{"compound": "ordered ZrS0.5SeTe0.5", "space_group": "Cm", "system": "nanosheet, thickness 1 layer", "method": "r2SCAN+D3(BJ)", "remark": "doubtful", "valence band maximum below the vacuum level [eV]": 5.3}
{"compound": "Ga2SeS", "system": "As substituting for S in a sheet, 1 in 8", "method": "HSE06", "remark": "doubtful", "valence band maximum below the vacuum level [eV]": 6.2}
{"compound": "InSe3Y", "space_group": "R3c", "system": "(11-20) face, 10.6-Å-thick slab", "method": "r²SCAN", "valence band maximum below the vacuum level [eV]": 6.2}
{"compound": "MgPb2S2Se", "space_group": "P-3m1", "system": "(11-20) surface, 8.1 Å film", "method": "HSE06", "valence band maximum below the vacuum level [eV]": 5.3}